Calculated properties

Crystal & Symmetry & Functional & Remark & Formation energy per atom [eV/atom] & observed \\
\hline
Mn-Ni-Al compound MnNi5Al & P4/mmm & DFT (r2SCAN) & not the ground state; doubtful & -0.06 & - \\
Hf4Si2GeZn & P-6m2 & DFT (r2SCAN) & - & -0.37 & - \\
Hf4C2AsSe & P-6m2 & TPSS & doubtful: it includes the strain energy of another functional's geometry & -1.20 & - \\
Hf2Pt2Se5Te3 & Pm & PET-OMat-S (machine-learned potential) & doubtful: it includes the strain energy of another functional's geometry & -0.70 & - \\
Sn4Hg4Te3Se5 & Cmm2 & rev-vdW-DF2 & - & -0.14 & - \\
NaLa2TlTe4 & P2/m & DFT (PBEsol) & - & -1.21 & - \\
Ru-Cu-Zn compound RuCuZn2 & R-3m & DFT-LDA & doubtful: it includes the strain energy of another functional's geometry & -0.03 & - \\
stannous selenide & Imm2 & MACE-MPA-0 (machine-learned potential) & doubtful: it includes the strain energy of another functional's geometry & -0.44 & SnSe (Pnma): formation enthalpy = -88.7 kJ/mol (298.15 K) \\
Mg2PtO4 & Cmmm & DFT (r2SCAN) & - & -2.03 & - \\
Hf2TiS2Se4 & P-3m1 & rev-vdW-DF2 & - & -1.35 & - \\
Ti2BiSb3 (titanium bismuth antimonide) & Fmm2 & DFT (PBEsol) & - & -0.40 & - \\
zirconium(IV) selenide & R-3m & PET-OMat-S+D3(BJ) (machine-learned potential) & - & -1.33 & - \\
Ti-Ni-Al compound TiNiAl & P63/mmc & RPA@r2SCAN & doubtful: it includes the strain energy of another functional's geometry & -0.46 & - \\
Hf-Zr-In compound HfZrIn6 & P4/nmm & DFT (PBEsol) & - & -0.22 & - \\
Y6RuO12 (yttrium ruthenium oxide) & R-3 & DFT (PBEsol) & - & -3.13 & - \\
Zn2AlNO2 & Cmc21 & hybrid DFT (HSE06) & - & -1.61 & - \\
Bi3O4Cl & P4/mmm & DFT (PBEsol) & - & -1.33 & - \\
Ti3W3CN5 & P3m1 & DFT (r2SCAN) & - & -0.87 & - \\
Hf-Pd-Al compound HfPd6Al & Amm2 & DFT (r2SCAN) & - & -0.77 & - \\
Co-Ru compound Co8Ru & I4/mmm & DFT (r2SCAN) & - & 0.03 & - \\
Ba3Sn2GeF18 & R32 & r2SCAN+rVV10 & doubtful: it includes the strain energy of another functional's geometry & -3.37 & - \\
Ag-Cu-Au compound Ag2CuAu3 & P3m1 & DFT (PBEsol) & - & 0.01 & - \\
B4PNSb2 & Pmm2 & DFT (r2SCAN) & - & 0.40 & - \\
Co-Ni compound Co7Ni & P-6m2 & DFT (PBEsol) & - & -0.01 & - \\